DFT results

Calculations on an O atom (bonded to 2 In and 1 Ga at 1.80 to 2.13 Å) in amorphous InGaZnO₄ (no defects, quench #5) with HSE06 on r2SCAN geometries (remark: such values missed their lab check; a learned potential made the glass; the sign means little, as η is near 1) yield a quadrupole coupling C_Q of ¹⁷O of 4.69 MHz.